First-principles data

CdSr2Ca2O5 [Cm] was studied in HSE06 (remark: doubtful: it includes the strain energy of another functional's geometry), where its energy of mixing from CdSr4O5 and CdCa4O5 in the C2/m structure equals 17.87 meV/atom.
Ca3CdO5Sr [Cm, no. 8] was studied in PBEsol+D3 (remark: doubtful: it includes the strain energy of another functional's geometry), where its energy of mixing from CdSr4O5 and CdCa4O5 in the C2/m structure equals 14.62 meV/atom.